Computed values

Within LDA, Br1 F1 Na2 [#123] is found to have a V/N of 19.2 Å3/atom.